Calculated properties

According to HSEsol, Ba2Sn3O8 (C2/m) has an E_form of -2.19 eV/atom.
According to r2SCAN+rVV10, Br6GdSb (C2, No. 5) has a volume per atom of 34.5 Å^3/atom.
At the derived from HSE06, and from the study of doping limits (r2SCAN, against HSE06's band edges) level, InO (I4/mmm, No. 139) shows an energy difference between the n-type and p-type doping limits of 2.44 eV.
According to r²SCAN, the (0001) surface of Al2As2CaO7 (R32, No. 155) (remark: may be polar) has a surface energy σ of 2.07 J m⁻².
According to r²SCAN, rock-salt TiN (Fm-3m) has a surface energy of the most stable facet and termination of 1.51 J m⁻² and a WF of the most easily formed facet in its most stable termination of 2.75 eV.
According to the study of a defect (r2SCAN+rVV10, along one configuration coordinate), Cu on the Cd site (CuCd) in ordered Mg0.5Cd0.5Te0.25Se0.75 (C2, No. 5) has a defect emission linewidth (FWHM) at T = 300 K of 0.25 eV and a Huang–Rhys parameter S of the defect center of 7.6.
In the lab, Mg2O4Si (forsterite, Pnma) shows an optical gap of 7.5 eV (single crystal, onset of absorption, possibly excitonic, band gap may be higher, optical transmission). According to HSE, modified spinel Mg2O4Si has a calculated bandgap energy of 6.63 eV.
According to HSE, Mg3Ta2O8 (R-3m) has a calculated lowest direct bandgap of 6.09 eV and a calculated E_g (with SOC) of 6.00 eV.
According to a hydrogen-like model (on r2SCAN's band mass), Na at an interstitial site (Na_i) in antifluorite CMg2 (remark: a hydrogen-like estimate) has a depth of the defect donor level below the conduction band edge (DD-RSH-CAM functional) of 0.02 eV and a depth of the deepest CTL from the closest band edge (DD-RSH-CAM functional) of 0.02 eV.
At the the study of a defect in DD-RSH-CAM (with r2SCAN's lattice and size correction) level, N at an interstitial site (N_i) in bixbyite In2O3 shows a depth of the defect donor level below the conduction band edge (DD-RSH-CAM functional) of 0.56 eV and a depth of the deepest CTL from the closest band edge (DD-RSH-CAM functional) of 1.78 eV.
Experimentally, O4SnZn2 (Fd-3m) has an ionisation energy of 7.94 eV. According to r²SCAN, the (101) surface of inverse spinel O4SnZn2 (Imma, No. 74) has a valence band maximum below the vacuum level of 5.13 eV.
At the r²SCAN level, MnNi2Te3 (P6_3/mmc, No. 194) shows an E_form of -0.25 eV/atom.
At the r²SCAN level, Zn2AlAsS2 (P3m1) shows a volume per atom of 20.7 Å^3/atom.
According to RPBE, the (001) surface of Li2O6TeZn2 (C2/m, No. 12) (remark: relaxed again to a volume 10% larger than its try's) has an energy of hydrogen adsorption with the revised Perdew–Burke–Ernzerhof (RPBE) functional of 0.32 eV.
At the GGA-PBEsol level, a dilute As solute in HfVB4 (P6/mmm) shows an enthalpy of solution of As substituting for Hf of 3.39 eV, an enthalpy of solution of As substituting for Hf at the solubility limit of 3.79 eV and a change in supercell volume on replacing one hafnium atom with arsenic of 1.4 Å^3.
According to r2SCAN+rVV10, Br3CsIn2 (Cmcm, No. 63) has a volume per atom of 35.9 Å^3/atom.
At the r²SCAN level, Ir4Mn (I4/m, No. 87) shows an E_form of -0.19 eV/atom.
According to a hydrogen-like model (on r2SCAN's band mass), F on O's site in KHoO2 (R-3m) (remark: a hydrogen-like estimate; 4f levels left out) has a HSE06-calculated depth ΔE of the deepest defect level from the closer of E_c and E_v of 0.05 eV and a dopant donor ionisation energy from the conduction-band edge calculated with HSE06 of 0.05 eV.
According to HSE, Ag2HgO4Si (I-4, No. 82) has a volume per atom of 13.8 Å^3/atom.
According to r²SCAN, the (010) surface of Al2Sc2Si2W3 (Pnma, No. 62) has a WF of 4.46 eV.
At the r²SCAN level, Na2S3Zn2 (P2_1/c, No. 14) shows a shear modulus of 18 GPa and an elastic modulus of 46 GPa.
At the r²SCAN level, MnRu6Si5 (P-3m1) shows a net magnetic moment μ of 0.34 Bohr magnetons per atom.
At the r2SCAN+DMFT at 600 K with a fixed double counting level, Co5GaMn6 (Cmmm, No. 65) (double counting: fixed, kelvin: 600) shows a magnetic-ion share of the DMFT DOS at the gap edge where that share is smaller (0 if gapless or if a wide band sets the gap) of 0.00 %.
At the r²SCAN level, the (102) surface of Al2Au2Na (P4/nmm, No. 129) shows a surface energy σ of 0.80 J m⁻².
According to r²SCAN, the (110) surface of Ni2SiTi (Fm-3m, No. 225) (remark: on (110), next to Ti) has an energy barrier for H2O dissociation from the molecularly adsorbed state (r²SCAN) of 0.35 eV and a transition-state (TS) energy for H2O splitting at the r2SCAN level of -0.714 eV.
According to r²SCAN, RaSn3O4 (P-62c) has a bulk modulus B_0 of 38 GPa.
According to r²SCAN, the (111) surface of HoGeSi (Cmcm) has a surface energy σ of 0.84 J m⁻².
According to r²SCAN, Zr12V12C17 (C2/m) (no spin) has a density of 6.11 g/cm^3, an atomisation energy per atom of 6.97 eV/atom and a D(E_F) of 0.385 per eV per atom.
According to r²SCAN, Ni4PdPt3 (P4/mmm, No. 123) has an E_form of -0.09 eV/atom.
According to r²SCAN, Sc2SnTe4 (R-3m) has a calculated bandgap energy of 0.60 eV.
At the RPBE level, the (110) surface of half-Heusler CuMgSb (F-43m, No. 216) shows an energy of nitrogen adsorption with the revised Perdew–Burke–Ernzerhof (RPBE) functional of 0.93 eV.
At the r²SCAN level, B4Ga8O18 (Cm, No. 8) shows an E_form of -2.21 eV/atom.